Ca2LaRh (space group Cmcm, No. 63) by r²SCAN => unscreened plasma energy of free electrons 1.91 eV, least unscreened plasma energy over polarisations 1.81 eV, lowest plasmon 9.46 eV, plasmonic quality −ε1/ε2 at 633 nm 0.05, sunlight absorbed by an opaque piece 44 %, daylight through a 10 nm film 34 %
Sr4SbAs2 (space group I-42d, No. 122) by r2SCAN+rVV10 => mean Bader charge (Sr) 1.38 e, mean Bader charge (Sb) -1.77 e, mean Bader charge (As) -1.86 e
MgZrPd2Zn2 (space group P-3m1, No. 164) by r²SCAN => absorption of a small sphere in water (400 to 700 nm) 19 μm²/μm³, absorption of a small sphere in water (700 to 1350 nm) 5.4 μm²/μm³
Na2BaPbO4 (space group I-42m) by HSE => calculated band gap 3.08 eV
C16H28O2S2Si4 (space group P-1, No. 2) by r2SCAN+rVV10 => hole mass (at 4° from a) 4.6 m_e, hole mass (at 13° from the normal to the ac plane) 15 m_e
CaNi2Al (space group Pmmn, No. 59) by r²SCAN => volume 17.9 Å³ per atom
CaAgSnTe3 (space group P21/m, No. 11) by r2SCAN+rVV10 => resistivity times mean free path along worst axis 109 ×10⁻¹⁶ Ω m²
BaRhPdAl5 (space group Imm2) by r²SCAN => permittivity at 633 nm (ε1) -5.8, permittivity at 633 nm (ε2) 12
BaLaNiTe3 (space group Cmcm, No. 63) by r2SCAN+rVV10 => Neel temperature 12 K, mean field temperature 31 K, Curie Weiss temperature -10 K, magnon bandwidth 21 meV, fastest magnon speed 7.3 km/s
Ba3ZnGa4 (space group Pmmn, No. 59) by r²SCAN => colour CIELAB (L*) 77, colour CIELAB (a*) -4, colour CIELAB (b*) 3, colour CIELAB (C*) 5
Yb2In (space group Pnma, No. 62) by r²SCAN => states at the Fermi level 1.49 per eV per atom
Rb2PtF6 (space group P-3m1, No. 164) by r²SCAN => energy above hull 0.0 meV/atom, cohesive energy 3.77 eV/atom, density 5.45 g/cm³, formation energy with spin-orbit coupling -2.407 eV/atom